Simulation summary

At the LAK on r2SCAN geometries level, a Ga atom (bonded to 4 O at 1.77 to 1.89 Å) in amorphous InGaZnO4 of low density (4.75 g/cm³) (defect-free, quenched sample 3) (remark: such values missed their lab check; a learned potential made the glass) shows a ⁷¹Ga QCC (C_Q) of -22.4 MHz.